First-principles data

With PBEsol (partly with r²SCAN force constants) + T-matrix and Boltzmann transport, we obtain for a substitutional Ti impurity at the C site in β-SiC (+1 charge state, spin 1/2, Ti relaxed to an interstitial-like position next to its vacated site, excluding scattering by free carriers) (remark: the same calculation in r2SCAN missed its lab check on dopants that give free carriers; the defect's scattering is probably a little low; leaves out scattering by the defect's spin or reorientation; may not be converged in the phonon mesh; from a small supercell, whose images affect the defect strongly; sensitive to a small gap between the defect's levels) a concentration of defects at which the phonon thermal conductivity at 300 K falls by 10% of 2.1e+18 per cm³ and a concentration of defects at which the phonon thermal conductivity at 300 K falls by 50% of 3.6e+19 per cm³.